## Pt (111), bare, H2O adsorbed on a full inhibitor layer of butanethiol (bound by BuSH → C4H9S* + ½ H2; 5.4 per nm²), A = 1.67 nm² per cell
r²SCAN+rVV10 results
remark: the reference surface relaxed to a lower form
shortest distance from the molecule's H to the surface's S: 2.40 angstrom
Bader charge of the adsorbate: -0.05 e